Simulation summary

PBEsol on r²SCAN geometries run on C [Fd-3m], 1/2[1-10](111) slip, in the glide set (remark: not checked against measurements) finished: unstable stacking energy, atoms relaxed only perpendicular to the fault plane = 14287 mJ/m²
PBEsol on r²SCAN geometries run on Al3Ta [I4/mmm], [100](010) slip, between atomic planes 1.92 Å apart (remark: not checked against measurements) finished: unstable stacking energy, atoms relaxed only perpendicular to the fault plane = 2191 mJ/m²
HSE06 on r²SCAN geometries run on GaSb [F-43m], 1/6[11-2](111) slip, in the glide set (remark: not checked against measurements; the cell has little or no gap) finished: unstable stacking energy, atoms relaxed only perpendicular to the fault plane = 1137 mJ/m², generalised stacking fault energy at complete slip, with relaxation restricted to the normal direction = 47.4 mJ/m²
r2SCAN run on PdSi [Pnma], [010](001) slip, between atomic planes 0.88 Å apart, axes b < a < c (remark: not checked against measurements) finished: unstable stacking fault energy γ_usf with in-plane relaxation also allowed = 1280 mJ/m², normalised shear displacement at the peak of the γ-line, relaxed laterally and along the normal = 0.56
HSE06 on r²SCAN geometries run on GeO2 [P42/mnm], [110](001) slip, between atomic planes 1.44 Å apart (remark: not checked against measurements; a relaxation didn't converge; the crystal came apart on this path, so it's no barrier to slip) finished: unstable stacking energy, atoms relaxed only perpendicular to the fault plane = 5376 mJ/m²
LDA on r²SCAN geometries run on InP [F-43m], 1/6[11-2](111) slip, in the glide set, with 2×10²⁰ free electrons per cm³ (remark: not checked against measurements) finished: unstable stacking energy, atoms relaxed only perpendicular to the fault plane = 1165 mJ/m², generalised stacking fault energy at complete slip, with relaxation restricted to the normal direction = 24.9 mJ/m²
HSE06 on r²SCAN geometries run on MgO [Fm-3m], slip by 1/2[1-10] on (110), under 3% compressive strain along the plane's normal, counting the work against that constant stress (remark: not checked against measurements) finished: unstable stacking energy, atoms relaxed only perpendicular to the fault plane = 1438 mJ/m²
PBEsol on r²SCAN geometries run on GaAs [F-43m], 1/2[1-10](111) slip, in the shuffle set, under 3% tensile strain along the plane's normal, counting the work against that constant stress (remark: not checked against measurements) finished: unstable stacking fault energy γ_usf with in-plane relaxation also allowed = 1061 mJ/m²
r2SCAN run on InAs [P63mc], 1/3[-12-10](10-10) slip, between atomic planes 1.24 Å apart, between its closer planes (remark: not checked against measurements) finished: unstable stacking fault energy γ_usf with in-plane relaxation also allowed = 1367 mJ/m², normalised shear displacement at the peak of the γ-line, relaxed laterally and along the normal = 0.5
LDA on r²SCAN geometries run on Re [P63/mmc], 1/3[-12-10](10-10) slip, under 3% tensile strain along the plane's normal, counting the work against that constant stress (remark: not checked against measurements) finished: unstable stacking energy, atoms relaxed only perpendicular to the fault plane = 729 mJ/m²
PBEsol on r²SCAN geometries run on ZnSe [F-43m], 1/6[11-2](111) slip, in the glide set, with 10×10²⁰ free holes per cm³ (remark: not checked against measurements) finished: unstable stacking energy, atoms relaxed only perpendicular to the fault plane = 659 mJ/m², generalised stacking fault energy at complete slip, with relaxation restricted to the normal direction = 20.5 mJ/m²
LDA on r²SCAN geometries run on CoSi2 [Fm-3m], slip by 1/2[1-10] on (111), between atomic planes 1.53 Å apart (remark: not checked against measurements) finished: unstable stacking energy, atoms relaxed only perpendicular to the fault plane = 1967 mJ/m²